formula & space group & case & theory & remark & result \\
\hline
orthorhombic iridium monosilicide (IrSi) & Pnma & single Si self-diffusion hop by the vacancy mechanism, 3.61 Å jump with fractional vector 0.14, -0.5, -0.5 & RPBE & not checked against measurements; the crystal distorts easily, so it may depend on the cell; may depend on the cell's size & energy barrier E$_b$ 1.48 eV \\
clean tungsten (110) surface & - & reaction SiMe3(NHSiMe3) → C6H18NSi2* + H* (by C-H scission; SiMe3(NHSiMe3) = hexamethyldisilazane), 1.13 nm² cell & r2SCAN+rVV10 & not checked against measurements & adsorbed-product state energy with respect to the isolated reactants -2.54 eV \\